## the reaction CHNH* → HCN* + H* on Ru/Si-terminated CsCl-type RuSi(110)
rev-vdW-DF2 results
N-H distance in the transition state (breaking bond): 1.49 Å
magnitude of the transition state's imaginary frequency (rigid slab): 1033 cm-1
net Bader charge on the adsorbate in the transition state: -1.41 e
zero-point correction to the forward barrier: -0.20 eV

## surface reaction NH2NH_ads → NHNH_ads + H_ads on TiN(100), N/Ti termination
rev-vdW-DF2 results
N-H distance in the transition state (breaking bond): 1.39 Å
magnitude of the transition state's imaginary frequency (rigid slab): 1189 cm-1
net Bader charge on the adsorbate in the transition state: -0.49 e
zero-point correction to the forward barrier: -0.15 eV

## the reaction CNH2* → CNH* + H* on Al-terminated Al3Ta(110)
rev-vdW-DF2 results
N-H distance in the transition state (breaking bond): 1.44 Å
magnitude of the transition state's imaginary frequency (rigid slab): 1398 cm-1
net Bader charge on the adsorbate in the transition state: -2.30 e
zero-point correction to the forward barrier: -0.23 eV

## dissociation of adsorbed NH into adsorbed H and N on Si-terminated Mo5Si3(110)
rev-vdW-DF2 results
N-H distance in the transition state (breaking bond): 1.52 Å
magnitude of the transition state's imaginary frequency (rigid slab): 1254 cm-1
net Bader charge on the adsorbate in the transition state: -1.47 e
zero-point correction to the forward barrier: -0.17 eV

## the reaction Hf(N(CH3)2)2(NH3)* → Hf(N(CH3)2)2(NH2)* + H* on Hf/N-terminated HfN(100)
rev-vdW-DF2 results
remark: the program warned about an electronic state; the barrier may be too low, as DFT didn't follow the whole path
N-H distance in the transition state (breaking bond): 1.35 Å
magnitude of the transition state's imaginary frequency (rigid slab): 1230 cm-1
net Bader charge on the adsorbate in the transition state: -0.39 e
zero-point correction to the forward barrier: -0.14 eV

## reaction Ta(N(CH3)2)2(NH)* → Ta(N(CH3)2)2N* + H* on N-terminated ε-TaN(10-11)
rev-vdW-DF2 results
N-H distance in the transition state (breaking bond): 1.35 Å
magnitude of the transition state's imaginary frequency (rigid slab): 1590 cm-1
net Bader charge on the adsorbate in the transition state: -0.35 e
zero-point correction to the forward barrier: -0.11 eV

## NH2 + O → NH + OH reaction with all species adsorbed on W(110)
rev-vdW-DF2 results
N-H distance in the transition state (breaking bond): 1.40 Å
H-O distance in the transition state (forming bond): 1.20 Å
magnitude of the transition state's imaginary frequency (rigid slab): 1403 cm-1
net Bader charge on the adsorbate in the transition state: -1.62 e
zero-point correction to the forward barrier: -0.17 eV

## elementary step NH3* + * → NH2* + H* on Mo(321)
rev-vdW-DF2 results
N-H distance in the transition state (breaking bond): 1.37 Å
magnitude of the transition state's imaginary frequency (rigid slab): 1254 cm-1
net Bader charge on the adsorbate in the transition state: -0.28 e
zero-point correction to the forward barrier: -0.16 eV

## acac(ads) + NH3(ads) → Hacac(ads) + NH2(ads) on Rh(111), Hacac: acetylacetone (enol), acac: acetylacetonate
rev-vdW-DF2 results
N-H distance in the transition state (breaking bond): 1.76 Å
O-H distance in the transition state (forming bond): 1.02 Å
magnitude of the transition state's imaginary frequency (rigid slab): 218 cm-1
net Bader charge on the adsorbate in the transition state: -0.66 e
zero-point correction to the forward barrier: -0.05 eV

## the reaction NH* → H* + N* on Ir(111) precovered with 7.8 NH per nm², 1.03 nm² cell
rev-vdW-DF2 results
N-H distance in the transition state (breaking bond): 1.41 Å
magnitude of the transition state's imaginary frequency (rigid slab): 1137 cm-1
net Bader charge on the adsorbate in the transition state: -0.64 e
zero-point correction to the forward barrier: -0.17 eV

## the reaction (CH3)3CNH* → (CH3)3CN* + H* on Si-terminated tetragonal WSi2(112)
rev-vdW-DF2 results
N-H distance in the transition state (breaking bond): 1.58 Å
magnitude of the transition state's imaginary frequency (rigid slab): 1156 cm-1
net Bader charge on the adsorbate in the transition state: -1.21 e
zero-point correction to the forward barrier: -0.18 eV

## the reaction NH2* + O* → NH* + OH* on Si-terminated tetragonal MoSi2(112)
rev-vdW-DF2 results
remark: a much lower path may exist
N-H distance in the transition state (breaking bond): 1.25 Å
H-O distance in the transition state (forming bond): 1.30 Å
magnitude of the transition state's imaginary frequency (rigid slab): 1056 cm-1
net Bader charge on the adsorbate in the transition state: -2.22 e
zero-point correction to the forward barrier: -0.10 eV

## *CHNH2 → *CHNH + *H on NiSi2(111) (Si-terminated)
rev-vdW-DF2 results
N-H distance in the transition state (breaking bond): 1.49 Å
magnitude of the transition state's imaginary frequency (rigid slab): 1013 cm-1
net Bader charge on the adsorbate in the transition state: -0.85 e
zero-point correction to the forward barrier: -0.20 eV

## the reaction NH* → H* + N* on Ru(0001) precovered with 5.9 NH per nm², 1.02 nm² cell
rev-vdW-DF2 results
N-H distance in the transition state (breaking bond): 1.50 Å
magnitude of the transition state's imaginary frequency (rigid slab): 1103 cm-1
net Bader charge on the adsorbate in the transition state: -0.75 e
zero-point correction to the forward barrier: -0.16 eV

## H atom transfer from adsorbed CH2NH2 to the Al-terminated θ-CuAl2(001) surface, leaving CH2NH*
rev-vdW-DF2 results
N-H distance in the transition state (breaking bond): 1.53 Å
magnitude of the transition state's imaginary frequency (rigid slab): 1041 cm-1
net Bader charge on the adsorbate in the transition state: -1.63 e
zero-point correction to the forward barrier: -0.22 eV

## Mo(NH2)F2* → Mo(NH)F2* + H* on the Mo/N-terminated β-Mo2N(001) surface
rev-vdW-DF2 results
N-H distance in the transition state (breaking bond): 1.40 Å
magnitude of the transition state's imaginary frequency (rigid slab): 1288 cm-1
net Bader charge on the adsorbate in the transition state: -0.81 e
zero-point correction to the forward barrier: -0.19 eV